Formula & Symmetry & Functional & Calculated band gap [eV] \\
\hline
Nb2Mo2CN3 & P3m1 & LDA & 0.0 \\
RaPbSeO$_{6}$ & P312, #149 & HISS & 3.7 \\
In$_{2}$Al$_{2}$PSb$_{3}$ & P$\bar{4}$m2, #115 & r2SCAN+SOC & 0.6 \\
Sc$_{8}$Se$_{7}$S$_{5}$ & C2, #5 & HSE06 & 1.4 \\